Calculated properties

1. a-(HfO2)0.503(Ta2O5)0.227(GeO2)0.27: r²SCAN+rVV10 (remark: a learned potential made the glass) ρ 7.49 g/cm3
2. Fe66B28C6 metallic glass (at.%): r²SCAN (remark: a learned potential made the glass) ρ 7.059 g/cm3, ⟨CN⟩ 11.485, average distance between bonded atoms 2.381 angstrom, formation energy 0.040 eV per atom